Calculated properties

Q: What does hybrid DFT (HSE06) give for the S_O defect in monoclinic ZrO₂ [P2₁/c, #14] (O sublattice position coordinated by 3 Zr atoms, mean separation 2.09 Å, total spin magnetization 1 μB (charge state +5), 0 μB (charge state +4), metastable state of the +4 defect) (remark: it has rearranged away from the named sites; one charge is never the lowest (negative U); an unsure charge correction)?
A: The mass-weighted displacement ΔQ between the charge states (+5/+4) is 2.31 amu^½ Å and the largest displacement of an atom between the charge states (+5/+4) is 0.13 Å.

Q: What does HSE06-D3(BJ)//r²SCAN+rVV10 give for the ligand transfer F* + SiHCl(CH3)2 → H* + SiFCl(CH3)2, which hands H to a top Hf atom (originally bonded to 5 F and 1 O) on a-HfO₂ surface, F surface density 6.7 nm⁻² (periodic surface cell, 1.19 nm² in area) (remark: r2SCAN+rVV10 missed its lab check on barriers; a higher saddle may lie on the way; one patch of a glass that a learned potential made; the barrier may be largely the molecule's release from another site; the surface is metastable, as it has a lower form)?
A: The activation barrier (from the adsorbed state) is 1.55 eV, the transition-state energy (relative to the separated reactants) is 0.38 eV, the reverse barrier (from the adsorbed products) is 0.11 eV and the overall barrier (largest rise from any state to a later one, desorption included) is 1.90 eV.